PBEsol ΔSCF on r2SCAN+rVV10 geometries predicts that an N atom (in Cl2H3HfN2; bonded to H, N and Hf; accepting an H bond from O) of the adsorbed product of the step O-HfCl3* + N2H4 → O-HfCl2(NHNH2)* + HCl (earlier: HfCl4 binds at O-H and loses Cl as HCl) on (101) face of alpha-cristobalite SiO2 carrying 4.9 hydroxyls per square nanometre as single silanols (surface coverage 0.61 nm⁻²) (remark: not checked against measurements; the product may have lower forms) has a ΔBE(N 1s) vs. N bonded to 2 H and N in N2H4(g) of -1.27 eV.
PBE0-D3(BJ)/SMD//B3LYP-D4 predicts that P–O bond cleavage in PH(O)(OCH2CH3)-OCH2CH3 via acid hydrolysis with H3O⁺ in water (microsolvated by 3 extra waters, 1 mol/L etchant, direct reaction without forming an adduct, not the most favorable path found) (remark: this method missed its lab check; a structure keeps a stray imaginary mode; probably too high, as the hydronium must stay beside the bond) has an activation free energy at 25 °C (largest rise from the reactants or any earlier minimum) of 124.8 kJ mol⁻¹.
CCSD(T)//ωB97X-D3(BJ) predicts that gaseous IrO2F2 (name: difluorodioxoiridium) (remark: not checked against measurements; a large triples correction) has an ionisation energy (vertical) of 10.58 eV.
r2SCAN+rVV10 gives Sn substituting for Nb at a (11-20)-oriented 180° domain wall in R3c LiNbO3 (Y-wall, charge state -1, defect site (0.5, 0.5, 0.5) in rhombohedral coordinates of the non-polar reference structure, 82 Å² wall area per defect) (remark: not checked against measurements) a barrier to domain-wall motion in the defect-free reference, same wall area of 0.212 eV.
optB88-vdW//rev-vdW-DF2 gives Ir(CH2CHCH2)* dissociation to Ir(CH2CCH2)* + H* at the (111) surface of iridium (remark: this method puts whole depositions too far uphill) an energy of reaction with all species adsorbed separately of 0.42 eV.
DFT (r2SCAN) predicts that the Si-terminated fluorite CoSi2(111) / CsCl-type IrAl(110) junction (listed from the bottom up, strained by up to 2.3%, each crystal's close-packed rows turned from the last one's by 9°) (remark: this method missed its lab check; an idealized interface) has a W_adh for CoSi2 (bottom)/IrAl (top) of 2.66 J/m2.
ωB97M-V//r2SCAN+rVV10 gives the reaction C2H2(g) → C2H2* (addition to dangling bonds; one C atom bonds to each site) at the two atoms of one dimer (bare Ge and bare Ge) on hydrogen-passivated (2×1) reconstruction of the silicon (001) surface, outside the reaction site (2.36 nm² slab cell) (remark: r2SCAN+rVV10 missed its lab check on barriers) an activation barrier relative to the adsorbed state of 0.49 eV, a saddle-point energy relative to the separated reactants of -0.09 eV and an activation energy of the reverse reaction of 2.06 eV.
DFT (r2SCAN) predicts that a Zn atom (bonded to 4 O; 3.55 Å from the defect) at interstitial H (charge +1; as a hydroxyl; nearest metals Zn at 2.4 Å, Ga at 2.5 Å, Ga at 2.5 Å, In at 2.6 Å and In at 3.0 Å) in amorphous InGaZnO4 with a low mass density of 5.53 g cm⁻³ (remark: not checked against measurements; a learned potential made the glass; without the cell's charged background, about 0.2 eV higher per unit of positive charge; with the core hole its sign may differ) has a Zn 1s binding energy shift without final-state effects, relative to the Zn average in the defect-free film of -0.31 eV and an initial-state Zn 1s core-level binding energy shift relative to the same atom in the defect-free structure of 0.20 eV.
B2GP-PLYP-D3(BJ)//ωB97X-D3(BJ) gives the gas-phase dissociative ionization e⁻ + SiEtCl3 → SiCl3⁺ + C2H5 + 2 e⁻ (remark: not checked against measurements) a thermodynamic threshold (T = 0 K) of 11.64 eV.
DFT (PBEsol) gives a single Al adatom at an A step (with a square microfacet), with Ge in every second site of its edge, of Al(111) (remark: the adatom is metastable, as it's lower once it enters or rearranges the surface; the added element's arrangement is assumed) a relative energy of the lower-edge step site (terrace = 0) of -0.582 eV.
RPBE on r2SCAN geometries predicts that an extra Cu atom in amorphous TiSi (relaxed from the largest voids, mean over sites) (remark: the same calculation in r2SCAN missed its lab check; a learned potential made the glass; other atoms move most in some hops; single hops understate the barrier to diffusion) has a smallest single-jump activation barrier of 1.27 eV and an E_sol at the saddle point of the easiest hop, referenced to bulk Cu of 1.31 eV.
r2SCAN+rVV10 gives C2/m β-Ga2O3 as a free-standing (001) film of 6 cation layers (indexed on a 12.2 × 3.0 × 5.8 Å cell, 2×1 cell, with 2 × (O replaced by 2 F) on each face per 37 Å² cell) (remark: not checked against measurements; the k-mesh can miss a band edge) an electron affinity (EA) based on the bulk conduction band edge, averaged over the top and bottom surfaces of 7.32 eV.
DFT (r2SCAN) predicts that diffusion of the Co vacancy in bulk B20 CoSi (remark: this method missed its lab check; the saddle's electronic state is unsure) has an energy barrier for migration of 3.40 eV.
PBEsol ΔSCF on r2SCAN+rVV10 geometries gives a surface Hf atom (bonded to 6 O, and to Cl of the adsorbate; 3.2 Å below the adsorbate-free surface's top heavy atom) beside intact adsorbed MoOCl4 on amorphous HfO2 with 6.7 OH per nm² (coverage 0.84 per nm²) (remark: its lab check passed, but had no case like this; one small patch, and a learned potential made the glass; at best metastable, as a reacted form is lower; a bond of the surface opens; less sure for a transition metal in a compound) a Hf 4f7/2 BE shift from the substrate signal of 0.52 eV.
r2SCAN+rVV10 gives the band of the umbrella of SnH3 bonded to Si (one mode per cell) at the reacting site after the step SnH4(g) → SnH3* + H* (at an adatom and the nearest rest atom (bare Si and bare Si)) on clean Si(111)-2×2 with adatoms (lateral cell size 1.5 nm²) (remark: the product may have lower forms) a ν̃_harm of 651 cm⁻¹ and a harmonic frequency with H replaced by D of 464 cm⁻¹.
r2SCAN (VASP) predicts that zirconium on a gallium site at an antiphase domain boundary lying on (110) in GaP [F-43m, no. 216] (after in-plane rigid-body translation from the ideal structure, charge state +1, relative to the same site in the bulk) (remark: not checked against measurements; the reference site may not be converged) has an E_seg (0.9 Å from the fault midplane, coordinated by 3 P + 1 Ga) of 0.577 eV, a segregation energy at a site with 4 phosphorus neighbours, 2.9 Å from the fault centre of -0.138 eV, a segregation energy at a site with 4 phosphorus neighbours, 4.9 Å from the fault centre of -0.038 eV and a segregation energy at a site with 4 phosphorus neighbours, 6.8 Å from the fault centre of -0.033 eV.
HSE06 on r2SCAN+rVV10 geometries predicts that AlN:Sc (25 cat%), layered hexagonal structure with the layers fixed flat (cell and ions relaxed to zero stress, single Al36Sc12N48 SQS cell) (remark: not checked against measurements) has a VBO vs. wurtzite phase, anion-site alignment of 1.33 eV and a CBO with respect to the wurtzite phase (anion-aligned, positive if higher than in wurtzite) of -0.40 eV.
CCSD(T)//ωB97X-D3(BJ) predicts that the Br⁻ + FeOBr⁺ ion-pair channel of gas-phase FeOBr2 under electron impact (remark: not checked against measurements; some of this molecule's thresholds have a large triples correction; spin-contaminated) has a thermodynamic threshold (T = 0 K) of 8.61 eV.
DFT (r2SCAN) predicts that O deposited randomly on bcc W(110) to an areal density of 7.9 atoms nm⁻² and annealed (averaged over 2 independent structures, in-plane cell area 114 Å²) has a mean length of the W–O bonds joining the added atoms to the substrate of 2.06 Å.
HSE06 on r2SCAN geometries gives an O atom (bonded to 2 In and 2 Zn; to 2 In and 1 Zn without the defect; 2.79 Å from the defect) at interstitial H (charge -1; as H on metal; nearest metals Zn at 1.7 Å, In at 1.9 Å, Zn at 2.3 Å, In at 2.7 Å and In at 3.3 Å) in a-In–Ga–Zn–O with cation ratio In:Ga:Zn = 3:1:1 (remark: such values missed their lab check; a learned potential made the glass; usually not the lowest form at this charge; includes a lasting rearrangement of the glass) a ¹⁷O NMR quadrupolar coupling parameter C_Q of 3.03 MHz.
DFT (r2SCAN) gives O-deficient, Be-doped monoclinic ZrO2 (P21/c), 3.12% of cation sites holding Be and 1.56% of O sites empty for charge neutrality (coherent with the (111) plane of the polar phase at 0% biaxial strain, in its own most stable orientation, one SQS supercell (Zr31BeO63)) (remark: not checked against measurements; the monoclinic phase is strongly distorted) a mean static dielectric constant at fixed strain of 27.4, an εzz(0) at fixed strain, z along the film normal, long axis ≈55° and twofold axis ≈55° from z, z within its acute angle of 23.8, a mean electronic dielectric constant of 4.77, a smallest eigenvalue of the static εr tensor at zero strain change of 18.0, an ε2^S (static, ε1^S ≤ ε2^S ≤ ε3^S, principal values) of 25.4 and a largest principal static dielectric constant at fixed strain of 38.9.
r2SCAN+rVV10//rev-vdW-DF2 gives bond scission in MoO(NH3)(OH)* to give MoO(NH3)* and OH* on a β-Mo2N(001) slab terminated by Mo and N atoms (remark: this method puts whole depositions too far uphill) an energy of reaction with all species adsorbed separately of 1.07 eV.
scalar-relativistic LDA gives an isolated system of one neutral zinc atom and one neutral xenon atom (lowest-energy electronic solution found, head-on encounter, energy as ECM) (remark: not checked against measurements) a r_min(E = 1 eV) of 2.432 Å, a r_min(E = 3 eV) of 2.094 Å, a r_min(E = 10 eV) of 1.734 Å, a r_min(E = 30 eV) of 1.431 Å, a r_min(E = 100 eV) of 1.126 Å and a r_min(E = 300 eV) of 0.886 Å.
optB88-vdW//rev-vdW-DF2 gives cyclo[CH(SiI2)CHCHCHCH] adsorbed on Ni/Si-terminated NiSi(010) (axes b < a < c) (remark: the same calculation in rev-vdW-DF2 missed its lab check; a bond is so stretched that an adsorbate may be little more than its pieces) a formation energy relative to HI(g), SiH4(g), CH4(g) and H2(g) of 1.30 eV.